Computed values

ordered Cd0.5Hg0.5Se (P4/mmm), in the CdHgS2 lattice
functional: DFT (LDA)
elastic Debye temperature: 258.1 K

Mg2AgO6I (R3), R3 order with 88% unlike pairs
functional: SevenNet-0 (machine-learned potential)
elastic Debye temperature: 374.2 K

Co2MnAl4 (I4mm)
functional: DFT-PBEsol
remark: not the ground state; doubtful
elastic Debye temperature: 515.6 K

LiLa2CuO2S2 (P-4m2)
functional: DFT-PBEsol
elastic Debye temperature: 374.4 K

MoCu2 (I4/mmm)
functional: DFT-PBEsol
elastic Debye temperature: 385.8 K

TiSeO (P3_1)
functional: DFT-PBEsol
elastic Debye temperature: 152.8 K

PbAg2SnS4 (Imma)
functional: PET-MAD-S 1.6 (machine-learned potential)
elastic Debye temperature: 175.3 K

BeMg2Se2Te (P3m1)
functional: DFT-r2SCAN
elastic Debye temperature: 275.0 K

ordered In0.75Al0.25P0.5Sb0.5 (Cm)
functional: SevenNet-0 (machine-learned potential)
elastic Debye temperature: 200.7 K

La2PtCuAl4 (Amm2)
functional: DFT-PBEsol
elastic Debye temperature: 309.4 K

FeSc2Si2 (Immm)
functional: DFT-PBEsol
elastic Debye temperature: 595.8 K

ScGaGe (Cmcm), in the ScSiGe lattice
functional: DFT-PBEsol
elastic Debye temperature: 334.8 K

Sc2SbS (Pmmn)
functional: DFT-PBEsol
elastic Debye temperature: 386.4 K

Zr6MoCu (Pmmm)
functional: DFT-r2SCAN
elastic Debye temperature: 296.8 K

NaRhS2 (P-3m1)
functional: DFT-HSE06
elastic Debye temperature: 385.5 K

CO (Fm-3m)
functional: DFT (LDA)
elastic Debye temperature: 1014 K
measured: CO (α, Pa-3): Debye temperature 103.3 K (calorimetric, low-temperature limit)

Ga4SiC4 (P63mc)
functional: DFT-r2SCAN
elastic Debye temperature: 671.0 K

Nb4Ru5Cu (C2/m)
functional: DFT-PBEsol
elastic Debye temperature: 383.4 K

CuNi (Pmma)
functional: DFT-PBEsol
elastic Debye temperature: 417.4 K

IrAuS4 (P2/m)
functional: DFT-r2SCAN
elastic Debye temperature: 316.6 K

MgCd2ZnTe4 (P-42m)
functional: DFT-r2SCAN
elastic Debye temperature: 184.3 K

BaSrSbCl (R3m)
functional: DFT-r2SCAN
elastic Debye temperature: 158.0 K

MgCo2In (P4/mmm)
functional: DFT-PBEsol
elastic Debye temperature: 433.7 K

TiIrSi (Pnma)
functional: DFT-r2SCAN
elastic Debye temperature: 451.1 K

Fe3Co6Ni2Pd4 (P1)
functional: EAM (force field)
elastic Debye temperature: 334.0 K

Mg4S2SeTe (P-4m2)
functional: DFT-PBEsol
elastic Debye temperature: 254.4 K

Mo3Nb7 (C2/m)
functional: DFT-PBEsol
elastic Debye temperature: 294.1 K

NaAgF3 (Pm-3m)
functional: SevenNet-0 (machine-learned potential)
elastic Debye temperature: 199.2 K

In2Al4As5P (P3m1)
functional: DFT-PBEsol
elastic Debye temperature: 324.5 K
hole mass (harmonic mean over directions): 0.193 m_e

Y4SnSbS2 (P2/m)
functional: DFT-PBEsol
elastic Debye temperature: 302.9 K

TiTaFeRh (F-43m)
functional: DFT-PBEsol
elastic Debye temperature: 292.3 K

CrMoC2 (P-6m2)
functional: DFT-r2SCAN
elastic Debye temperature: 880.0 K